Crystal; Space group; Case; Functional; Calculated lowest direct bandgap [eV]; Strain energy [meV atom⁻¹]; Direction-averaged in-plane stress σip (positive for tension) [GPa]
C₆H₈N₁₀O₁₀; P1̄, #2; under biaxial strain of -0.5% in the (001) plane; HSE06+D3; 3.593; 0.030; -0.114